{"formula": "Bi7SbO12", "sg": "P1", "xc": "hybrid DFT (HSE06)", "remark": "doubtful: it includes the strain energy of another functional's geometry", "energy of mixing from Bi2O3 and Sb2O3 in the Pccn structure [meV/atom]": -2.94}
{"formula": "BiSb3O6", "sg": "Pc", "xc": "hybrid DFT (HSE06)", "remark": "doubtful: it includes the strain energy of another functional's geometry", "energy of mixing from Bi2O3 and Sb2O3 in the Pccn structure [meV/atom]": -6.343}